Compound	System	Method	Remark	Standard electrode potential vs SHE [V]
the aqueous half-reaction [Ce(C2H5NO2)(OH)(H2O)5]³⁺ + H2O + e⁻ ⇌ [Ce(C2H4NO2)(H2O)7]²⁺	ligand, in any protonation state: glycinate	ωB97M-V/SMD//B3LYP-D4 with no outer waters and a literature proton hydration energy	this method missed its lab check; the method's mean absolute error on like measurements is 0.49 V	1.80
aqueous half-reaction [Ir(OH)4(H2O)2] + e⁻ ⇌ [Ir(OH)4(H2O)2]⁻	-	ωB97M-V/SMD//B3LYP-D4 with no outer waters and a literature proton hydration energy	this method missed its lab check; the method's mean absolute error on like measurements is 0.49 V	0.18